Simulation summary

| Compound | Space group | Theory | Magnetic moment [μB per atom] |
|---|---|---|---|
| tetragonal Li₄Rb₂O₃ | I4/mmm | optB86b-vdW | 0.00 |
| cubic Cd₃Y₄F₁₈ | I-43m | DFT-PBEsol | 0.00 |
| orthorhombic ZnCd₂O₃ | Imm2 | DFT-HSE06 | 0.00 |
| Ta2N3 | Cmcm | DFT-r2SCAN | 0.00 |